DFT results

Q: What does PBE give for Ga5AlSbAs5 (space group P2)?
A: The E_mix (ref. Ga5AlSb6 and Ga5AlAs6, both C222) is 11.60 meV per atom.